Pb2SnPr2 (space group P4/mbm, #127) by GGA-PBEsol → net magnetic moment μ 1.0 Bohr magnetons per atom
SrEu2P2O8 (space group R-3m, #166) by HSE → net magnetic moment μ 1.1 Bohr magnetons per atom
Mn2CuAsSe4 (space group Cm, #8), +2% biaxial strain in the (001) plane, other dimensions held by GGA-PBEsol → net magnetic moment μ 0.0 Bohr magnetons per atom
Ni3ZnO4 (space group R-3m, #166), -1% biaxial strain in the (0001) plane by GGA-PBEsol → net magnetic moment μ 0.0 Bohr magnetons per atom
MgV2O5 (space group Cmcm) by r²SCAN → net magnetic moment μ 0.0 Bohr magnetons per atom
Mo4AlS8 (space group F-43m), +1.5% biaxial strain in the (001) plane, other dimensions held by GGA-PBEsol → net magnetic moment μ 0.1 Bohr magnetons per atom
Mn2STe (space group Pm), +0.75% uniaxial strain along [100] by GGA-PBEsol → net magnetic moment μ 0.0 Bohr magnetons per atom
SnMoO4 (space group Cmmm, #65), +2.4% shear strain between [010] and [100] by GGA-PBEsol → net magnetic moment μ 0.0 Bohr magnetons per atom